DFT results

crystal & case & method & result \\
\hline
gaseous CClBr2I⁻ & doublet, anion of: dibromochloroiodomethane & ωB97X-D3(BJ) & C-Cl distance 1.755 Å; C-Br distance (center to ligand) 1.929 Å; C-I distance 2.756 Å; Br-C-Br angle 110 degrees; Br-C-Cl angle 110 degrees; Br-C-I angle 109 degrees \\
transition state of the gas-phase reaction HfCpCl3 + Si(OCH3)(OSiH3)3 → Hf(OSi(OSiH3)3)CpCl2 + CH3Cl & singlet path; second reactant: a molecular model of a methoxy group; surface modeled: silica & ωB97X-D3(BJ) & C-Cl distance (forming bond) 2.54 Å; C-Cl Mayer bond order (forming bond) 0.36 \\
transition-state structure for the Si(CH3)3(OSi(OSiH3)3) + CH3Cl channel of the gas-phase SiCl(CH3)3 + Si(OCH3)(OSiH3)3 reaction & singlet path, step 2 of 2; second reactant: a molecular model of a methoxy group; surface modeled: silica & ωB97X-D3(BJ) & C-Cl distance (bond that the reaction forms) 2.54 Å; C-Cl Mayer bond order (bond that the reaction forms) 0.45 \\
transition state for WCl5 + Si(OCH3)(OSiH3)3 → W(OSi(OSiH3)3)Cl4 + CH3Cl in the gas phase & doublet path, step 2 of 2; second reactant: a molecular model of a methoxy group; surface modeled: silica & ωB97X-D3(BJ) & C-Cl distance (bond that the reaction forms) 2.64 Å; C-Cl Mayer bond order (bond that the reaction forms) 0.15 \\
gas-phase abstraction from BCl3 by CH3 to form BCl2 and CH3Cl & - & ωB97X-D3(BJ) & C-Cl distance (new bond in the second product) 1.77 Å; C-Cl Mayer bond order (new bond in the second product) 0.97; Hirshfeld charge on the C in the second product -0.08 e \\
gaseous CClBr⁻ & doublet, anion of: bromochloromethylene & ωB97X-D3(BJ) & C-Cl distance 1.839 Å; C-Br distance 2.056 Å; Br-C-Cl angle 104 degrees \\
gaseous CClI2⁻ & singlet, anion of: chlorodiiodomethyl radical & ωB97X-D3(BJ) & C-Cl distance 1.830 Å; C-I distance (center to ligand) 2.232 Å; Cl-C-I angle 104 degrees; I-C-I angle 103 degrees \\
gaseous CClBrI2⁺ & doublet, rearranged, cation of: bromochlorodiiodomethane & ωB97X-D3(BJ) & C-Cl distance 1.715 Å; C-Br distance 1.885 Å; shortest C-I distance 2.143 Å \\
gaseous CCl2Br2 & name: dibromodichloromethane & ωB97X-D3(BJ) & C-Cl distance (center to ligand) 1.755 Å; C-Br distance (center to ligand) 1.927 Å; Br-C-Br angle 109 degrees; smallest Br-C-Cl angle 109 degrees; largest Br-C-Cl angle 110 degrees; Cl-C-Cl angle 110 degrees \\